Simulation summary

compound; case; functional; remark; ΔG of the reactant complex vs. separated reactants (25 °C) [kJ/mol]; activation free energy from the separated reactants to the first transition state (Si–F bond formation) at 25 °C [kJ/mol]; ΔG(separated reactants → intermediate adduct) at 25 °C [kJ/mol]; free energy of the second transition state (Si–H bond breaking and hydrogen transfer) with respect to the isolated reactants at 25 °C [kJ/mol]; ΔG(separated reactants → product complex) at 25 °C [kJ/mol]
the aqueous cleavage of the Si-H bond of Si(SiH3)3-H (a cluster model of silicon) by F⁻; 6 further explicit waters, etchant at 1 mol/L, associative path; ωB97M-V/SMD//B3LYP-D4; this method missed its lab check; 21.9; 55.5; 52.2; 117.4; -3.0